DFT results

Q: What does RPBE give for Rb<sub>2</sub>CaCdCl<sub>6</sub> in P4/mmm, tetragonal (remark: doubtful: it includes the strain energy of another functional's geometry)?
A: The mixing enthalpy with respect to Pm-3m RbCaCl<sub>3</sub> and Pm-3m RbCdCl<sub>3</sub> is 1.360 meV atom⁻¹.